Simulation summary

Ca6Si2O in P2_1/c, no. 14, copper interstitial by the study of a defect (r2SCAN, against HSE06's band edges) → defect formation energy at mid-gap under the most favorable growth conditions 0.99 eV, interstitial E_f at EF = Eg/2 (elemental chemical potential) 0.74 eV
sinoite (Si2ON2), phosphorus replacing nitrogen by the study of a defect (r2SCAN, against HSE06's band edges) → defect formation energy at mid-gap under the most favorable growth conditions 2.18 eV
orthorhombic CaTiO3 in Pnma, interstitial Cu by the study of a defect (r2SCAN, against HSE06's band edges) → defect formation energy at mid-gap under the most favorable growth conditions 2.39 eV, interstitial E_f at EF = Eg/2 (elemental chemical potential) 2.39 eV
M'-TaLuO4 in P2/c, no. 13, calcium replacing lutetium by the study of a defect (r2SCAN, against HSE06's band edges) → defect formation energy at mid-gap under the most favorable growth conditions -0.08 eV
TiZn2O4 in P4_322, no. 95, beryllium interstitial by the study of a defect (r2SCAN, against HSE06's band edges, with one trapped carrier's self-interaction removed) → defect formation energy at mid-gap under the most favorable growth conditions 0.06 eV, interstitial E_f at EF = Eg/2 (elemental chemical potential) -2.62 eV
BiNbO4 in Pnna, interstitial Ni by the study of a defect (r2SCAN, against HSE06's band edges) → defect formation energy at mid-gap under the most favorable growth conditions -0.10 eV, interstitial E_f at EF = Eg/2 (elemental chemical potential) -0.10 eV
Mo3Sc2O12 in Pbcn, no. 60, zinc interstitial by the study of a defect (r2SCAN, against HSE06's band edges) → defect formation energy at mid-gap under the most favorable growth conditions -0.41 eV, interstitial E_f at EF = Eg/2 (elemental chemical potential) -1.46 eV
c-BN, carbon replacing nitrogen by the study of a defect (r2SCAN, against HSE06's band edges, with one trapped carrier's self-interaction removed) → defect formation energy at mid-gap under the most favorable growth conditions 0.76 eV